1. Gd2SbO2 (I4/mmm): optB88-vdW+U average DOS within approximately ±0.4 eV of the Fermi level 0.143 states/eV per atom, spin polarization ratio near the Fermi energy -0.43 %, maximum local spin moment 6.843 μB